Computed values

At the DFT (r2SCAN) level, Cu4GeSi3Zr2 (space group Amm2) shows a highest zone-center phonon frequency of the computed cell of 518.8 cm^-1 and an enthalpy of mixing ΔH_mix from the I4/mmm end members ZrCu2Si2 and ZrCu2Ge2 of 2.378 meV per atom.